Calculated properties

| Crystal | Symmetry | Method | ΔE$_f$ [eV atom⁻¹] | lab value |
|---|---|---|---|---|
| NiSn(SO4)2 | C2/m | r2SCAN+U | -1.52 | - |
| YRhAs | Pnma, #62 | DFT (r2SCAN) | -1.23 | - |
| Y3CuS2 | Immm | DFT (r2SCAN) | -1.55 | - |
| Ca$_5$Pd$_2$ | C2/c, #15 | DFT (r2SCAN) | -0.48 | - |
| CuInZrSeS2 | Cmcm | DFT (r2SCAN) | -1.05 | - |
| MnTeSe4 | P2/m | r2SCAN+rVV10 | -0.30 | - |
| Ni$_{12}$ZnIn$_3$ | P4/mmm, #123 | DFT (r2SCAN) | -0.05 | - |
| NiGa | C2/m, #12 | DFT (r2SCAN) | -0.39 | NiGa (B2, Pm-3m): formation enthalpy -91 kJ/mol, or -0.47 eV/atom |
| Ba$_8$Ti$_3$Nb$_4$O$_{24}$ | P3m1, #156 | DFT (r2SCAN) | -3.27 | - |
| Rb$_2$NaUCl$_6$ | P2$_1$/c, #14 | r2SCAN+U | -2.25 | - |
| Cd$_4$GeS$_6$ | Cc, #9 | DFT (r2SCAN) | -0.70 | - |
| LaCeNi2Ge4 | Amm2 | DFT (r2SCAN) | -0.79 | - |
| ZrNiAu | I4mm, #107 | DFT (r2SCAN) | -0.52 | - |
| MgGeF$_6$ | Fm$\bar{3}$m, #225 | DFT (r2SCAN) | -3.13 | - |
| MgGa4Al | P6/mmm | DFT (r2SCAN) | 0.04 | - |
| Ca$_2$PtGe$_3$ | Cm, #8 | DFT (r2SCAN) | -0.72 | - |